Relaxed structures from a DFT study of Sb on Al's site in In3AlAs4 (P-43m)

They can include metastable forms and reference structures, such as a clean host or a free molecule. Learned potentials proposed many of the starting structures, and made any amorphous part.

A periodic cell (Al5As24In18Sb), relaxed in r2SCAN+rVV10:
48
Lattice="-5.9727 -5.9727 5.9727 -5.9727 5.9727 5.9727 -5.9727 0 -11.9455" pbc="T T T"
As -7.336 1.388 -7.44
In -8.934 -2.869 -6.058
Al -11.943 0.021 -5.97
Al -5.917 0.001 -5.962
In -8.885 2.921 -6.024
Sb -11.183 5.23 -5.226
As -7.409 -1.372 -4.559
As -10.535 1.467 -4.55
As -4.534 1.474 -4.543
As -10.401 -4.311 -4.427
In -12.029 -2.864 -2.96
In -5.982 -2.931 -3.008
In -8.976 0.046 -2.996
In -2.927 0.149 -2.937
In -12.012 2.933 -2.911
As -4.553 -1.355 -1.49
As -10.516 4.563 -1.459
As -10.521 -1.38 -1.425
As -13.412 1.382 -1.366
As -7.407 1.445 -1.431
In -8.965 -2.946 -0.002
Al -5.977 0.005 -0.005
In -8.974 3.007 -0.029
Al -11.942 -0.006 0.051
As -13.403 -1.416 1.44
As -7.419 -1.394 1.43
As -10.531 1.477 1.427
As -4.56 1.496 1.361
As -7.473 4.604 1.407
As -1.631 -1.537 1.531
In -6.087 2.972 2.885
In -11.961 -2.966 2.982
In -6.106 -3.004 3.036
In -8.987 0.027 2.97
In -3.072 0.108 2.985
In -14.858 0.093 3.06
As -10.525 -1.408 4.525
As -4.59 -1.388 4.495
As -7.417 1.439 4.53
As -13.308 1.495 4.595
As -7.263 -4.651 4.676
In -8.91 -3.013 5.837
In -9.054 2.976 5.867
Al -11.925 -0.002 5.995
As -7.452 -1.392 7.351
As -10.569 1.501 7.402
In -8.954 0.097 8.877
As -10.406 -1.556 10.303

A periodic cell (Al5As24In18Sb, charge -1, atomic moments summing to 0.4 μB), relaxed in r2SCAN+rVV10:
48
Lattice="-5.9727 -5.9727 5.9727 -5.9727 5.9727 5.9727 -5.9727 0 -11.9455" pbc="T T T"
As -7.386 1.367 -7.455
In -8.864 -2.899 -5.979
Al -11.945 -0.011 -5.97
Al -5.927 0.019 -6.017
In -8.942 2.899 -6.017
Sb -11.963 -5.493 -5.94
As -4.549 1.453 -4.597
As -13.375 -1.433 -4.537
As -7.321 -1.361 -4.54
As -10.507 1.397 -4.536
As -13.386 4.393 -4.521
As -10.208 -4.222 -4.223
In -3.048 -0.046 -3.056
In -5.977 -2.977 -2.969
In -8.956 -0.017 -2.992
In -11.984 2.885 -2.956
In -11.959 -2.899 -2.881
In -14.954 -0.082 -2.923
As -7.399 1.446 -1.47
As -4.516 -1.466 -1.414
As -10.524 -1.343 -1.354
As -13.399 1.374 -1.371
As -10.52 4.495 -1.447
Al -5.96 0.022 -0.082
In -8.955 -2.946 -0.004
In -8.956 2.967 -0.002
Al -11.955 0.023 0.088
As -13.397 -1.467 1.419
As -7.394 -1.344 1.356
As -4.512 1.373 1.375
As -7.395 4.492 1.449
As -10.512 1.448 1.47
In -5.955 -2.897 2.879
In -2.963 -0.08 2.929
In -11.933 -2.977 2.971
In -8.959 -0.017 2.993
In -5.92 2.894 2.96
In -14.866 -0.046 3.056
As -7.688 -4.235 4.228
As -10.588 -1.365 4.546
As -4.542 -1.433 4.541
As -7.401 1.397 4.533
As -4.548 4.419 4.542
As -13.359 1.449 4.596
In -9.041 -2.907 5.976
Al -11.986 0.015 6.023
In -8.977 2.886 6.01
As -10.529 1.365 7.459
